At the r²SCAN level, Al1 Cu3 S4 (space group I-42m, no. 121) shows a shear modulus of 24 GPa and a Young's modulus of 66 GPa.
According to r²SCAN, Pt2 Te1 (space group P63/mmc, no. 194) has a shear modulus of 48 GPa and a Young's modulus of 132 GPa.
At the r²SCAN level, Ge2 Pt2 Sr1 (space group P21/c, no. 14) shows a shear modulus of 40 GPa and a Young's modulus of 107 GPa.
According to r²SCAN, Al7 Li1 (space group P4/mmm, no. 123) has a shear modulus of 43 GPa and a Young's modulus of 109 GPa.
At the r²SCAN level, Cs2SnP2 (space group Ibam) shows a shear modulus of 6 GPa and a Young's modulus of 17 GPa.
According to r2SCAN+rVV10, Ag1 Bi5 Te2 (space group R3m, no. 160) has a shear modulus of 14 GPa and a Young's modulus of 36 GPa.
According to PBEsol, Rh1 Sn1 (space group P6/mmm, no. 191) has a shear modulus of 79 GPa and a Young's modulus of 202 GPa.
At the r²SCAN level, vanadium digermanide (VGe2) (space group P6222, no. 180) shows a shear modulus of 114 GPa and a Young's modulus of 271 GPa.
According to r²SCAN, alpha-Hg2MoO4 (space group C2/c) has a shear modulus of 18 GPa and a Young's modulus of 49 GPa.
According to r2SCAN+U, Mg1 O6 Rh2 Ti1 (space group R3, no. 146) has a shear modulus of 93 GPa and a Young's modulus of 245 GPa.
According to r2SCAN+U, Cd1 In16 Mn7 O32 (space group Cm, no. 8) has a shear modulus of 53 GPa and a Young's modulus of 143 GPa.
According to r²SCAN, B1 Cu1 S4 Sr1 (space group P42/mnm, no. 136) has a shear modulus of 14 GPa and a Young's modulus of 37 GPa.